At the rev-vdW-DF2//r2SCAN+rVV10 level, the reaction [C4H11O3Si]H* + Ru(EtCp)2 → [C4H11O3Si]Ru(EtCp)* + EtCpH (Ru(EtCp)2 = bis(ethylcyclopentadienyl)ruthenium) at a full inhibitor layer of butyltrihydroxysilane (bound by Si(nBu)(OH)3 → SiC4H11O3* + ½ H2; 5.4 per nm²) on bare copper(111) (slab cell with a surface area of 1.48 nm²) (remark: not checked against measurements; from a constrained structure, not a true saddle; the reference layer relaxed to a lower form) shows an ETS relative to the separated reactants of 6.60 eV and an activation barrier from the adsorbed state of 7.04 eV.
According to transition-state theory on rev-vdW-DF2//r2SCAN+rVV10, the reaction Ru(tmm)(CO)3 → Ru(tmm)(CO)2* + CO* (Ru(tmm)(CO)3 = tricarbonyl(trimethylenemethane)ruthenium) at a full inhibitor layer of 1,3-diisopropylimidazol-2-ylidene (bound by IiPr → C9H15N2* + ½ H2; 1.9 per nm²) on bare ruthenium(0001) (surface cell area 1.57 nm², p = 10 Pa) (remark: not checked against measurements; a higher saddle may lie on the way; a spectator ligand has slipped on or left its metal; from a constrained structure, not a true saddle; the inhibitors move aside, over an unknown barrier; with estimated vibrations) has a log10(k/s⁻¹) from the adsorbed state at 250 °C of -4.6.